Simulation summary

With LAK on r2SCAN geometries, we obtain for a Ga atom (neighbours O at 1.82, 1.86 and 1.88 Å; nearest metal In at 2.97 Å; 3.99 Å from the defect) with the most spin in its sphere at an O vacancy (charge +1; the missing O was bonded to 1 Ga and 2 Zn; nearest metals Ga at 1.8 Å, Zn at 1.9 Å, Zn at 2.2 Å, Zn at 3.2 Å and Zn at 3.5 Å) in InGaZnO4 in a low-density amorphous state at 5.53 g/cm³ (remark: a learned potential made the glass; this form is never the stable one in HSE06) a spin-up minus spin-down s-electron count in the atomic PAW sphere of 0.087 electrons, a p-orbital spin population in the atom's PAW sphere of 0.089 electrons and an on-site d spin population (PAW sphere) of 0.011 electrons.